Al9Fe2 (P21/c) / r2SCAN / calculated density: 3.57 g/cm³
GaScF6 (Fm-3m) / HSE06 / computed Eg (direct): 9.28 eV / bandgap calculated with spin–orbit coupling (SOC): 9.27 eV
FeSr3Sb2O9 (C2/m) / r²SCAN+U / total magnetic moment per atom: 0.00 μ_B/atom
Ga6Zn2Ca (P4/mmm) / r2SCAN / Drude plasma frequency: 7.15 eV / Fermi velocity vF (rms): 9.23 ×10⁵ m/s / ρ·λ: 9.53 ×10⁻¹⁶ Ω m² / minimum plasma frequency: 5.11 eV / largest principal value of ωp: 7.98 eV / ρλ product along the best axis: 7.86 ×10⁻¹⁶ Ω m²
Ba2PtUS6 (I4/m) / r²SCAN+rVV10 / mean net atomic charge of Ba from Bader analysis: 1.53 e / mean net atomic charge of Pt from Bader analysis: 0.36 e / mean net atomic charge of U from Bader analysis: 2.09 e / mean net atomic charge of S from Bader analysis: -0.92 e
YHBr2 (R3m) / r²SCAN+rVV10 shifted to the HSE06 gap / refractive index perpendicular to the c axis at 589 nm: 2.17 / real part of the refractive index for E ∥ c at 589 nm: 2.08
Ti5In2Si2 (Cmce) / r2SCAN / mean net atomic charge of Ti from Bader analysis: 1.14 e / mean net atomic charge of In from Bader analysis: -1.05 e / mean net atomic charge of Si from Bader analysis: -1.80 e
GdRbSiSe4 (P21) / r²SCAN+rVV10 / per-atom electron population of the occupied Se(4p) states: 4.7 / occupied Se 4p band center relative to the valence band maximum: -1.83 eV